Al2Ti2GeO9 [C2/m], F substituting for O (site 1 of 7), 1 in 18 by GGA-PBEsol => M_tot per cell 1 μ_B, max. atomic spin moment ms 0.248 μ_B
Ir2S3 (iridium sulfide) [Pbcn], (010) facet, 12.0 Å film by HSE => CBM depth below vacuum 5.14 eV
Rb2Cu2TiS4 [P42/mcm], Sb substituting for Ti, 1 in 4 by r²SCAN => a-axis length 5.639 Å, lattice parameter c 13.29 Å, average distance from the dopant site to its 4 nearest neighbors 2.509 Å, change in average atomic volume 1.710 %
Ti-Mo-Ni compound Ti2MoNi9 [P4/mmm], Ni_{Ti}^{0} defect, 48-atom cell by GGA-PBEsol => electronic density of states near the Fermi level (within about 0.4 eV) 0.965 states/eV per atom